DFT results

According to PET-OMAD-S (machine-learned potential), AuBS2 [P2_1, monoclinic] has a volume of 17.5 Å³/atom.
According to PET-OMat-S (machine-learned potential), YCuSnS3 [Ama2] has a shear modulus (Hill average) of 24.24 GPa, a Young's modulus (Hill average) of 59.71 GPa, a Poisson's ratio (Hill average) of 0.232, a longitudinal speed of sound in a polycrystal of 3.884 km/s, a transverse speed of sound in a polycrystal of 2.295 km/s and an elastic Debye temperature of 269.8 K.